Within r²SCAN+D3(BJ), an As substitutional on O (As_O) (site 3 of 3) in monoclinic AlWO4 (C2/m, no. 12) (1 in 24) (remark: doubtful: it includes the strain energy of another functional's geometry) is found to have an energy of substitution of 10.01 eV.